First-principles data

BaI₄Li₂ [C2/m, No. 12] / HSE06 (remark: doubtful: two programs disagree under PBEsol) / mean distance from the Ba site to its 6 nearest neighbours 3.451 Å
ordered Ca₀.₂Ba₀.₈Se₀.₆S₀.₄ [Cm, No. 8] / r²SCAN / mean distance from the Ba site to its 6 nearest neighbours 3.251 Å